Simulation summary

At the PBEsol level, the (110) surface of Co3Pt4Cu (space group P4/mmm) (5.7 Å film) shows a net spin moment of 1.0 μB/atom.
According to BLYP, CoIr2Ru (space group I4/mmm, No. 139) has a net spin moment of 0.1 μB/atom.
At the PBEsol level, the (10-10) Co3Ru surface (space group P-3m1, No. 164) (slab thickness = 11.1 Å) shows a net spin moment of 1.2 μB/atom.
At the PBEsol level, NiPt5 (space group Cmmm, No. 65) shows a net spin moment of 0.2 μB/atom.
According to PBEsol, the (101) manganese aluminum surface (space group I41/amd, No. 141) (slab thickness = 13.2 Å) has a net spin moment of 1.4 μB/atom.
At the HSE06 level, the (110) GdHg surface (space group Pm-3m, No. 221) (slab thickness = 13.1 Å) shows a net spin moment of 3.9 μB/atom.
According to HLE16, the (110) surface of β-Co2As2O7 (space group C2/m) (14.9 Å film) has a net spin moment of 0.5 μB/atom.
According to r²SCAN+rVV10, BaO4PbV (space group Cmcm, No. 63) has a net spin moment of 0.1 μB/atom.
At the r2SCAN level, CoNiSi2Yb (space group F222, No. 22) (remark: 4f moments left out) shows a net spin moment of 0.2 μB/atom.
According to PBEsol, a (10-10) surface slab of Al4Fe3Mn2 (thickness: approx. 14 Å, indexing: ordered cell, substitution: Si for outermost Al) has a net spin moment of 0.9 μB/atom.
At the r²SCAN+rVV10 level, LaPtNi4 (space group Cmmm) shows a net spin moment of 0.3 μB/atom.
At the LDA level, Ag2AlCu9Ni3 (space group Cm, No. 8) shows a net spin moment of 0.0 μB/atom.
At the LDA level, a (001) surface slab of Co4Fe3 (thickness ≈ 10 Å, indexed as {100} in the underlying cubic cell, Ni substituted for the outermost Co) shows a net spin moment of 1.8 μB/atom.
At the PBEsol level, sodium copper trifluoride (space group Pnma, No. 62) (remark: doubtful: it relaxed to a cell whose proportions differ from the given one's by over 8%) shows a net spin moment of 0.2 μB/atom.
According to r2SCAN, the (11-20) CoNi2Pt2 surface (space group R3m, No. 160) (slab thickness = 7.9 Å) has a net spin moment of 0.9 μB/atom.
According to TASK, As2CoMg2O8 (space group P-1, No. 2) has a net spin moment of 0.2 μB/atom.